- As vacancy near the interface of Al2O3 on As-terminated GaAs(001), at a depth of 0.7 Å in GaAs, measured from interface 1 between its upper As-terminated (001) face and Al2O3: TASK (remark: one site in one model; one charge is only metastable; the defect moves or rebonds away from this site; includes a wider rearrangement of the stack; the same calculation in HSE06 missed its lab check) trap energy E_T − E_V for the +1/0 transition, with respect to the GaAs valence band -0.57 eV
- an O vacancy near the interface of HfO2 on Ga-terminated GaAs(001), 0.4 Å into the amorphous HfO2 from interface 2, the lower cation-terminated (001) face of GaAs against HfO2, at a site bonded to 2 Ga + 1 Hf: DFT-HSE06 (remark: one site in one model; a lower structure may be missing; this method missed its lab check) trap energy E_T − E_V for the +2/0 transition, with respect to the GaAs valence band 0.08 eV, E_c − E(+2/0), GaAs 1.17 eV, E(+2/0) − E_V, with E_V of amorphous HfO2 2.27 eV, (+2/0) charge transition level below the CBM of amorphous HfO2 3.28 eV